Calculated properties

r2SCAN+rVV10 predicts that LaAgMo2O8 [I-4] (remark: doubtful: it includes the strain energy of another functional's geometry) has a formation enthalpy of -2.43 eV per atom. DFT (r2SCAN) gives Fe6GeGa [P-6m2] (remark: doubtful: it includes the strain energy of another functional's geometry) a formation enthalpy of -0.06 eV per atom. hybrid DFT (HSE06) gives Nb2V2B3 [C2/m] a formation enthalpy of -0.52 eV per atom. DFT (r2SCAN) gives ordered AgCl0.5I0.5 [I-42d] a formation enthalpy of -0.50 eV per atom. hybrid DFT (HSE06) predicts that RbLi2YCl6 [R-3] has a formation enthalpy of -2.23 eV per atom. DFT (r2SCAN) predicts that Ba6Sn3AlIn2 [Cm] has a formation enthalpy of -0.52 eV per atom. rVV10 gives a sheet of ZrTeS4 [P2/m] (1 layer) a formation enthalpy of -0.77 eV per atom. DFT (r2SCAN) predicts that Ca6NiAs2 [P-62m] has a formation enthalpy of -0.72 eV per atom. DFT (PBEsol) gives Ca2CoMoO6 [I4/m] a formation enthalpy of -2.31 eV per atom. MACE-MPA-0 (machine-learned potential) predicts that PbSn4Se5 [C2/m] has a formation enthalpy of -0.46 eV per atom. DFT (r2SCAN) gives RuBiO4 [Cmcm] a formation enthalpy of -1.19 eV per atom. rSCAN gives BaSbO3 [R-3] (remark: doubtful: it includes the strain energy of another functional's geometry) a formation enthalpy of -2.28 eV per atom.